Simulation summary

r2SCAN predicts that KLi2TaO4 (potassium lithium tantalum oxide) (space group Ama2, #40) has a volume of 14.1 Å³/atom.